Simulation summary

At the DFT (r2SCAN) level, AgCu₅Li₁₁NaSn₆ (P3m1, No. 156) shows an E_form of -0.3 eV atom⁻¹.

According to r²SCAN+U+rVV10, ilmenite-type O₃TiZn has an E_form of -2.7 eV atom⁻¹. Experimentally, it has a formation enthalpy of -2.681 eV/atom (298 K).

According to r²SCAN+U, CoTiO3 (R-3) has an E_form of -2.5 eV atom⁻¹. In experiments on CoTiO3 (R-3), the formation enthalpy is -291.5 kcal/mol (298 K).

At the DFT (r2SCAN) level, Na23Nb8O32 (Cm) shows an E_form of -2.4 eV atom⁻¹.

At the DFT (r2SCAN) level, perovskite GdNiO₃ (Pnma, No. 62) shows an E_form of -2.5 eV atom⁻¹.

According to DFT (r2SCAN), BeNi₃Pt₈ (P3̄m1, No. 164) has an E_form of -0.2 eV atom⁻¹.

At the DFT (r2SCAN) level, Ag₂RbSSe₃V (C2, No. 5) shows an E_form of -0.7 eV atom⁻¹.

At the DFT (r2SCAN) level, HfS₂ (P3̄m1, No. 164) shows an E_form of -1.8 eV atom⁻¹.

According to DFT (r2SCAN), In₃Mg₂₀Nd₆ (R3̄m, No. 166) has an E_form of -0.2 eV atom⁻¹.

According to DFT (r2SCAN), Ca₂FMgO₅Ta (Pc, No. 7) has an E_form of -3.4 eV atom⁻¹.

According to r²SCAN+rVV10, B₂CsInN₂ (P6̄m2, No. 187) has an E_form of -1.0 eV atom⁻¹.

According to DFT (r2SCAN), Zr8Ga3Ge11BiTe (Amm2) has an E_form of -0.6 eV atom⁻¹.